At the MACE-MPA-0 (machine-learned potential) level, CaFeBiHfO6 (R3) (remark: not the ground state) shows a C44 of 45.93 GPa, a frequency of the highest optical mode at Γ in the computed cell of 608.3 1/cm, a mixing energy relative to CaBi2HfO6 and CaFe2HfO6 in the R3 structure of 8.962 meV/atom, a Voigt-Reuss-Hill Poisson ratio ν_VRH of 0.343, a longitudinal wave speed cL in a polycrystal of 5.281 km s⁻¹ and a speed of sound (shear waves, polycrystal) of 2.580 km s⁻¹.
At the MACE-MPA-0+D3(BJ) (machine-learned potential) level, Sn3SSe5 (R3) shows a C44 of 9.12 GPa and a Voigt-Reuss-Hill Poisson ratio ν_VRH of 0.242.
According to PET-OMAD-S (machine-learned potential), HfTaN2 (P-3m1) has a C44 of 151.8 GPa, a Voigt-Reuss-Hill Poisson ratio ν_VRH of 0.270, a longitudinal wave speed cL in a polycrystal of 5.798 km s⁻¹, a speed of sound (shear waves, polycrystal) of 3.256 km s⁻¹ and an elastic-constant Debye temperature TD of 482.7 K.
At the SevenNet-0 (machine-learned potential) level, PbTe3 (P4/mmm) shows a C44 of 6.01 GPa, a Voigt-Reuss-Hill Poisson ratio ν_VRH of 0.346, a longitudinal wave speed cL in a polycrystal of 2.893 km s⁻¹, a speed of sound (shear waves, polycrystal) of 1.403 km s⁻¹ and an elastic-constant Debye temperature TD of 144.8 K.
According to PET-OMAD-S (machine-learned potential), SrMgSn2Al (I-4m2) has a C44 of 11.33 GPa, a Voigt-Reuss-Hill Poisson ratio ν_VRH of 0.320, a longitudinal wave speed cL in a polycrystal of 3.598 km s⁻¹, a speed of sound (shear waves, polycrystal) of 1.851 km s⁻¹ and an elastic-constant Debye temperature TD of 207.2 K.
At the PET-OMat-S (machine-learned potential) level, La2CoGa (R3m) shows a C44 of 15.25 GPa, a Voigt-Reuss-Hill Poisson ratio ν_VRH of 0.369, a longitudinal wave speed cL in a polycrystal of 2.350 km s⁻¹, a speed of sound (shear waves, polycrystal) of 1.069 km s⁻¹ and an elastic-constant Debye temperature TD of 121.2 K.
At the MACE-MPA-0 (machine-learned potential) level, LaN2 (I4/mmm) (remark: doubtful: the cell is unstable against strain in DFT) shows a C44 of 33.64 GPa, a Voigt-Reuss-Hill Poisson ratio ν_VRH of 0.318, a longitudinal wave speed cL in a polycrystal of 5.130 km s⁻¹, a speed of sound (shear waves, polycrystal) of 2.649 km s⁻¹ and an elastic-constant Debye temperature TD of 358.8 K.
At the GGA-PBEsol level, ZnAlSbS (R3m) shows a C44 of 25.98 GPa, a Voigt-Reuss-Hill Poisson ratio ν_VRH of 0.290, a longitudinal wave speed cL in a polycrystal of 4.721 km s⁻¹, a speed of sound (shear waves, polycrystal) of 2.569 km s⁻¹ and an elastic-constant Debye temperature TD of 294.3 K.
At the PET-MAD-S 1.6 (machine-learned potential) level, KLiCdS2 (I-4m2) shows a C44 of 1.52 GPa and a Voigt-Reuss-Hill Poisson ratio ν_VRH of 0.358.
According to PET-OMAD-S (machine-learned potential), ordered InP0.25As0.5Sb0.25 (P-4m2) has a C44 of 31.71 GPa, a Voigt-Reuss-Hill Poisson ratio ν_VRH of 0.306, an empirical Vickers hardness estimate of 3.495 GPa, a longitudinal wave speed cL in a polycrystal of 3.899 km s⁻¹, a speed of sound (shear waves, polycrystal) of 2.060 km s⁻¹ and an elastic-constant Debye temperature TD of 223.2 K.
According to MACE-MPA-0 (machine-learned potential), Zr2NbC2N (I4/mmm) has a C44 of 146.7 GPa, a Voigt-Reuss-Hill Poisson ratio ν_VRH of 0.244, a longitudinal wave speed cL in a polycrystal of 8.451 km s⁻¹, a speed of sound (shear waves, polycrystal) of 4.916 km s⁻¹ and an elastic-constant Debye temperature TD of 702.6 K.
At the GGA-PBEsol level, half-Heusler HfPtGe (F-43m) shows a C44 of 82.30 GPa, a Voigt-Reuss-Hill Poisson ratio ν_VRH of 0.324, a longitudinal wave speed cL in a polycrystal of 4.394 km s⁻¹, a speed of sound (shear waves, polycrystal) of 2.240 km s⁻¹ and an elastic-constant Debye temperature TD of 280.0 K.
At the PET-OMAD-S+D3(BJ) (machine-learned potential) level, CdZn4SeTe4 (R3m) shows a C44 of 18.01 GPa, a Voigt-Reuss-Hill Poisson ratio ν_VRH of 0.325, a longitudinal wave speed cL in a polycrystal of 3.701 km s⁻¹, a speed of sound (shear waves, polycrystal) of 1.883 km s⁻¹ and an elastic-constant Debye temperature TD of 209.5 K.
According to SevenNet-l3i5 (machine-learned potential), YZrTaO6 (P42nm) has a C44 of 68.24 GPa, a Voigt-Reuss-Hill Poisson ratio ν_VRH of 0.317, a longitudinal wave speed cL in a polycrystal of 6.814 km s⁻¹, a speed of sound (shear waves, polycrystal) of 3.530 km s⁻¹ and an elastic-constant Debye temperature TD of 494.8 K.
At the rev-vdW-DF2 level, Li3VTe4 (P-43m) shows a C44 of 1.37 GPa and a Voigt-Reuss-Hill Poisson ratio ν_VRH of 0.344.
According to MACE-MPA-0 (machine-learned potential), Ti5VAl2C4 (P-3m1) has a C44 of 98.56 GPa, a Voigt-Reuss-Hill Poisson ratio ν_VRH of 0.218, a longitudinal wave speed cL in a polycrystal of 8.185 km s⁻¹, a speed of sound (shear waves, polycrystal) of 4.916 km s⁻¹ and an elastic-constant Debye temperature TD of 698.2 K.
According to Stillinger-Weber (force field), Cd6Hg2Se5Te3 (P3m1) has a C44 of 21.18 GPa, a Voigt-Reuss-Hill Poisson ratio ν_VRH of 0.294, a longitudinal wave speed cL in a polycrystal of 3.501 km s⁻¹, a speed of sound (shear waves, polycrystal) of 1.891 km s⁻¹ and an elastic-constant Debye temperature TD of 202.3 K.
According to PET-OMAD-S (machine-learned potential), SrRh2Sn2 (I4/mmm) has a C44 of 35.84 GPa, a Voigt-Reuss-Hill Poisson ratio ν_VRH of 0.318, a longitudinal wave speed cL in a polycrystal of 4.017 km s⁻¹, a speed of sound (shear waves, polycrystal) of 2.076 km s⁻¹ and an elastic-constant Debye temperature TD of 246.9 K.
According to MACE-MPA-0 (machine-learned potential), TaTiCrRu (P4mm) has a C44 of 71.04 GPa, a Voigt-Reuss-Hill Poisson ratio ν_VRH of 0.296, a longitudinal wave speed cL in a polycrystal of 5.674 km s⁻¹, a speed of sound (shear waves, polycrystal) of 3.055 km s⁻¹ and an elastic-constant Debye temperature TD of 413.3 K.
At the PET-OMat-S (machine-learned potential) level, Al2Cu3Ge (R-3m) shows a C44 of 11.97 GPa, a Voigt-Reuss-Hill Poisson ratio ν_VRH of 0.423, a longitudinal wave speed cL in a polycrystal of 4.402 km s⁻¹, a speed of sound (shear waves, polycrystal) of 1.603 km s⁻¹ and an elastic-constant Debye temperature TD of 223.6 K.
At the PET-OMat-S+D3(BJ) (machine-learned potential) level, CdGaAsSe (R3m) shows a C44 of 21.97 GPa, a Voigt-Reuss-Hill Poisson ratio ν_VRH of 0.307, a longitudinal wave speed cL in a polycrystal of 4.043 km s⁻¹, a speed of sound (shear waves, polycrystal) of 2.133 km s⁻¹ and an elastic-constant Debye temperature TD of 241.0 K.
According to PBEsol+D3(BJ), KBC (P-6m2) has a C44 of 52.59 GPa, a Voigt-Reuss-Hill Poisson ratio ν_VRH of 0.184, a longitudinal wave speed cL in a polycrystal of 9.393 km s⁻¹, a speed of sound (shear waves, polycrystal) of 5.844 km s⁻¹ and an elastic-constant Debye temperature TD of 860.6 K.
At the GGA-PBEsol level, MgScNiCu (F-43m) shows a C44 of 53.41 GPa, a direction-averaged ωp of 5.986 eV, a ρ × λ (directional average) of 7.969 10⁻¹⁶ Ω m², a Voigt-Reuss-Hill Poisson ratio ν_VRH of 0.316, a longitudinal wave speed cL in a polycrystal of 5.392 km s⁻¹ and a speed of sound (shear waves, polycrystal) of 2.796 km s⁻¹.
At the PET-OMat-S (machine-learned potential) level, ScRhPtIn (I-4m2) shows a C44 of 79.31 GPa, a Voigt-Reuss-Hill Poisson ratio ν_VRH of 0.312, a longitudinal wave speed cL in a polycrystal of 4.566 km s⁻¹, a speed of sound (shear waves, polycrystal) of 2.385 km s⁻¹ and an elastic-constant Debye temperature TD of 307.4 K.